DFT results

Pd6CoPtNi4 [No. 38]; hybrid DFT (HSE06) (remark: doubtful: it includes the strain energy of another functional's geometry); formation energy from the elements -0.22 eV per atom
Co2Ag2Ir3 [No. 8]; DFT (LDA) (remark: doubtful: it includes the strain energy of another functional's geometry); formation energy from the elements 0.30 eV per atom